Simulation summary

C8H8Br2O2 (P21/c) by HSE06 => calculated Eg 4.08 eV
TlZrF5 (P21/c) by HSE06 => calculated Eg 5.92 eV
MgSc2HfS6 (R3) by HSE06 => calculated Eg 2.63 eV
CoTiTe2 (Cmce) by r2SCAN+rVV10 => calculated Eg 0.00 eV